DFT results

Al(acac)(CH3) adsorbed on Al-terminated RuAl(100) (acac: acetylacetonate) was studied in rev-vdW-DF2, where its minimum Al(ads)-Al(surf) bond distance equals 2.63 Å, its shortest Al-Ru distance (adsorbate Al, surface Ru) equals 2.73 Å, its shortest O-Al distance (adsorbate O, surface Al) equals 1.86 Å, its shortest C-Al distance (adsorbate C, surface Al) equals 2.20 Å, its length of the Al–C bond in the adsorbed state equals 1.97 Å and its longest C–C bond in the adsorbed species equals 1.52 Å.

Within rev-vdW-DF2, AlH2(N(CH3)2) adsorbed on Al/Sc-terminated Al3Sc(111) is found to have a minimum Al(ads)-Al(surf) bond distance of 2.72 Å, a shortest Al-Sc distance (adsorbate Al, surface Sc) of 2.85 Å, a shortest N-Al distance (adsorbate N, surface Al) of 2.05 Å, a shortest H-Sc distance (adsorbate H, surface Sc) of 2.03 Å, a length of the Al–N bond in the adsorbed state of 1.96 Å and a length of the C–N bond in the adsorbed state of 1.48 Å.